Computed values

mBEEF run on trigonal AcAgTeO6 [P312] (remark: doubtful: a missing or small moment may come from starting with too little spin, or none) finished: average DOS within approximately ±0.2 eV of the Fermi level = 0.910 states/eV per atom
LDA run on Rh3Co [P63/mmc] finished: average DOS within approximately ±0.2 eV of the Fermi level = 1.520 states/eV per atom, spin polarization P close to the Fermi level = 16.48 %, maximum atom-resolved spin moment = 1.774 Bohr magnetons
optB86b-vdW run on hexagonal UReB3 [P63/mmc], +1.6% strain applied along the [11-20] axis finished: average DOS within approximately ±0.2 eV of the Fermi level = 0.755 states/eV per atom, total energy per atom referenced to zero strain = 4.526 meV per atom, axial stress under uniaxial loading (tensile positive) = 7.898 GPa
AM05 run on AuTlTe2 [I-42d] finished: average DOS within approximately ±0.2 eV of the Fermi level = 0.142 states/eV per atom
LDA run on NiS2 [P63mc], -2.4% uniaxial strain along [11-20] finished: average DOS within approximately ±0.2 eV of the Fermi level = 0.377 states/eV per atom
PBEsol run on tetragonal Co2PdFe4 [I4mm] finished: average DOS within approximately ±0.2 eV of the Fermi level = 0.735 states/eV per atom, spin polarization P close to the Fermi level = -27.20 %, maximum atom-resolved spin moment = 2.767 Bohr magnetons
PBEsol run on CrFe5Ni [R3m] finished: average DOS within approximately ±0.2 eV of the Fermi level = 1.451 states/eV per atom, spin polarization P close to the Fermi level = 1.83 %, maximum atom-resolved spin moment = 1.708 Bohr magnetons
LDA run on cubic Co2MgSi [Fm-3m] finished: average DOS within approximately ±0.2 eV of the Fermi level = 0.509 states/eV per atom, Fermi-surface average of vF = 2.879 10⁵ m/s, Hill-averaged shear modulus GH = 102.7 GPa, VRH Young's modulus = 262.6 GPa, elastic constant C11 = 307.9 GPa, elastic constant C12 = 142.9 GPa
BLYP run on orthorhombic RhNiPd4 [Amm2] finished: average DOS within approximately ±0.2 eV of the Fermi level = 1.710 states/eV per atom, spin polarization P close to the Fermi level = -53.84 %, maximum atom-resolved spin moment = 0.989 Bohr magnetons
PBEsol run on tetragonal Ni6AgAu [P4/mmm], spin-unpolarized finished: average DOS within approximately ±0.2 eV of the Fermi level = 2.432 states/eV per atom, total energy relative to the FM-initialised calculation = 33.11 meV per Ni atom
r2SCAN run on tetragonal NbRu2Cu [P4/mmm] finished: average DOS within approximately ±0.2 eV of the Fermi level = 0.958 states/eV per atom, Fermi-surface average of vF = 3.402 10⁵ m/s
optB88-vdW run on face-centered cubic Ta finished: average DOS within approximately ±0.2 eV of the Fermi level = 1.220 states/eV per atom, Fermi-surface average of vF = 5.658 10⁵ m/s
BEEF-vdW run on rhombohedral Mn4GaGe3 [R3], (10-10) biaxial strain, ε = +3.6% finished: average DOS within approximately ±0.2 eV of the Fermi level = 0.704 states/eV per atom, spin polarization P close to the Fermi level = -7.19 %, maximum atom-resolved spin moment = 2.251 Bohr magnetons
OFR2 run on bcc Pu (remark: not the ground state) finished: average DOS within approximately ±0.2 eV of the Fermi level = 5.260 states/eV per atom, Fermi-surface average of vF = 1.715 10⁵ m/s, spin polarization P close to the Fermi level = 77.65 %, maximum atom-resolved spin moment = 5.340 Bohr magnetons, ΔE relative to P21/m = 843.4 meV per atom
HSE06 run on InBiS2 [C2/m], at 1.5 GPa finished: average DOS within approximately ±0.2 eV of the Fermi level = 0.113 states/eV per atom
HSE06 run on monoclinic MnPt2Co3 [C2/m], +1.5% strain applied along the [010] axis (remark: doubtful: the cell isn't fully relaxed) finished: average DOS within approximately ±0.2 eV of the Fermi level = 0.297 states/eV per atom, spin polarization P close to the Fermi level = -33.21 %, maximum atom-resolved spin moment = 4.169 Bohr magnetons, total energy per atom referenced to zero strain = 4.748 meV per atom, axial stress under uniaxial loading (tensile positive) = -0.601 GPa
PBEsol run on monoclinic La2Au2CuPt3 [Cm] finished: average DOS within approximately ±0.2 eV of the Fermi level = 0.359 states/eV per atom
LDA run on trigonal Mo7RhNi2 [P3m1], keeping the Ru7RhNi2 lattice finished: average DOS within approximately ±0.2 eV of the Fermi level = 0.937 states/eV per atom
LDA run on rhombohedral In2Ga2PSb3 [R-3m] (remark: doubtful) finished: average DOS within approximately ±0.2 eV of the Fermi level = 0.503 states/eV per atom
GAM run on cubic Ca8Co [Fm-3m], +0.75% strain applied along the [110] axis (remark: doubtful) finished: average DOS within approximately ±0.2 eV of the Fermi level = 0.928 states/eV per atom
optPBE-vdW run on CaCoNiGe2 [I-4m2] finished: average DOS within approximately ±0.2 eV of the Fermi level = 0.624 states/eV per atom, spin polarization P close to the Fermi level = 3.01 %, maximum atom-resolved spin moment = 0.664 Bohr magnetons
PBEsol run on rhombohedral Au6Si [R-3m] finished: average DOS within approximately ±0.2 eV of the Fermi level = 0.289 states/eV per atom
r2SCAN run on rhombohedral W2RuAl3 [R-3m] finished: average DOS within approximately ±0.2 eV of the Fermi level = 0.467 states/eV per atom
PBEsol run on monoclinic La2Ni4Sb2CN [C2/m], +0.75% strain applied along the [010] axis finished: average DOS within approximately ±0.2 eV of the Fermi level = 0.749 states/eV per atom, total energy per atom referenced to zero strain = 0.318 meV per atom, axial stress under uniaxial loading (tensile positive) = 0.806 GPa
PBEsol run on orthorhombic Ni3CuAl4 [Pmmm], keeping the Pt3CuAl4 lattice finished: average DOS within approximately ±0.2 eV of the Fermi level = 0.386 states/eV per atom
v2-sregTM run on trigonal Au3AgIn2 [P3m1] finished: average DOS within approximately ±0.2 eV of the Fermi level = 0.318 states/eV per atom
r2SCAN run on trigonal MoRuIrO6 [P3m1], (0001) biaxial strain, ε = -1.2% finished: average DOS within approximately ±0.2 eV of the Fermi level = 0.289 states/eV per atom, spin polarization P close to the Fermi level = 7.37 %, maximum atom-resolved spin moment = 1.741 Bohr magnetons, total energy per atom referenced to zero strain = 5.095 meV per atom, average in-plane stress (σxx + σyy)/2 (tensile > 0) = -6.414 GPa
LDA run on Pd2Pt4Ge3 [Amm2] finished: average DOS within approximately ±0.2 eV of the Fermi level = 0.237 states/eV per atom
r2SCAN run on monoclinic PdNb2Se6 [C2/m], (100) biaxial strain, ε = -1% finished: average DOS within approximately ±0.2 eV of the Fermi level = 0.155 states/eV per atom
PBEsol run on cubic K2ZrTaO6 [Fm-3m], (001) biaxial strain, ε = +1.5% finished: average DOS within approximately ±0.2 eV of the Fermi level = 0.529 states/eV per atom, total energy per atom referenced to zero strain = 7.003 meV per atom, average in-plane stress (σxx + σyy)/2 (tensile > 0) = 5.631 GPa
LDA run on hexagonal Hf4GaGeB2 [P-6m2], keeping the Hf4GaGeC2 lattice finished: average DOS within approximately ±0.2 eV of the Fermi level = 0.583 states/eV per atom
GAM run on orthorhombic MnRhNi6 [Fmmm] finished: average DOS within approximately ±0.2 eV of the Fermi level = 1.148 states/eV per atom, spin polarization P close to the Fermi level = -68.09 %, maximum atom-resolved spin moment = 3.618 Bohr magnetons